Simulation summary

cubic Co1 Si2 [Fm3̄m, cubic], Ar bound to the Co vacancy, Ar next to 8 Si by r²SCAN → energy quantum of the softest of the three localised argon vibrations with the host held fixed 27 meV, Ar vibrational energy ħω (middle of three modes, frozen host lattice) 27 meV, highest Ar vibrational frequency ħω in the rigid-lattice approximation 27 meV